First-principles data

Within HSE06 ΔSCF, a Si atom (bonded to 2 O at 1.61 to 1.62 Å and 2 Si at 2.31 to 2.35 Å; bonded to the added O; 0.9 Å into the Si from the interface) at interstitial O (charge 0; 0.3 Å into the Si from the interface) in a stack of SiO<sub>2</sub>-covered Si(110) (remark: atoms' shifts narrowly missed their lab check; one small model of the interface; the frozen core made Si's shifts 12% too large in test molecules) is found to have a core-level Si 2p binding-energy shift (relative to the mean line inside the Si without the defect) of 1.44 eV.

Within HSE06 ΔSCF, a Si atom (bonded to 2 N at 1.78 to 1.82 Å and 2 C at 1.92 to 1.95 Å; 2.5 Å from the defect's centre; 1.3 Å into the 4H-SiC from the interface at the C face (000-1) of 4H-SiC) at an O vacancy (charge 0; 0.6 Å into the amorphous SiO2 from the interface at the C face (000-1) of 4H-SiC) in a stack of nitrided 4H-SiC/SiO<sub>2</sub> stack with (0001) and (000-1) interfaces (remark: atoms' shifts narrowly missed their lab check; one small model of the interface; a lower structure may be missing; the frozen core made Si's shifts 12% too large in test molecules) is found to have a core-level Si 2p binding-energy shift (relative to the mean line inside the 4H-SiC without the defect) of 1.30 eV.